WRu$_{3}$Ge$_{4}$ in No. 146 by LDA -> mean density of states in a window of roughly ±0.2 eV centred on E$_{F}$ 0.698 states/eV per atom
Pb$_{3}$C$_{2}$Ge in No. 44 by PBEsol+D3 -> mean density of states in a window of roughly ±0.2 eV centred on E$_{F}$ 0.173 states/eV per atom
WNb$_{5}$C$_{6}$ in No. 187 by SevenNet-l3i5 (machine-learned potential) -> ΔH$_{f}$ -0.08 eV/atom
ZrGe$_{2}$O$_{6}$ in No. 162 by LDA -> lowest zone-centre optic mode frequency (negative when imaginary) 179.4 1/cm
HfTeSe in No. 12 by HSE06+D3(BJ) (remark: doubtful: it includes the strain energy of another functional's geometry) -> ΔH$_{f}$ -1.24 eV/atom
Cd$_{2}$SeTe in No. 59 by vdW-DF3-opt1 (remark: doubtful: it includes the strain energy of another functional's geometry) -> ΔH$_{f}$ -0.36 eV/atom
TiV$_{3}$ in No. 129 by HSE06 -> mean density of states in a window of roughly ±0.2 eV centred on E$_{F}$ 1.240 states/eV per atom
Ga$_{5}$AlP$_{4}$Sb$_{2}$ in No. 25, (001) biaxial strain, ε = +0.75% by r2SCAN (remark: without LO-TO splitting) -> highest optical phonon frequency at Γ 408 1/cm